GGA-PBE run on CuScTe2 (R-3m) finished: density = 6.192 g/cm³, mean distance to the nearest neighbour = 2.876 Å, lattice constant a = 4.106 Å, lattice constant c = 20.04 Å, mean distance from the Sc site to its 6 nearest neighbours = 2.950 Å
r2SCAN meta-GGA run on Ge1 Pt1 Ru1 Si1 (Pmn21) finished: density = 11.12 g/cm³, mean distance to the nearest neighbour = 2.447 Å, lattice constant a = 3.251 Å, lattice constant b = 5.662 Å, lattice constant c = 6.440 Å, mean distance from the Ru site to its 10 nearest neighbours = 2.699 Å
GGA-PBEsol run on Ga2NAs (R3m) finished: density = 5.679 g/cm³, mean distance to the nearest neighbour = 2.091 Å, lattice constant a = 3.575 Å, lattice constant c = 18.10 Å, mean distance from the N site to its 4 nearest neighbours = 2.082 Å
PBE+D3(BJ) run on Sn3TiS4Se4 (P3m1) finished: density = 5.096 g/cm³, mean distance to the nearest neighbour = 2.595 Å, lattice constant a = 3.685 Å, lattice constant c = 23.50 Å, mean distance from the Sn site to its 6 nearest neighbours = 2.638 Å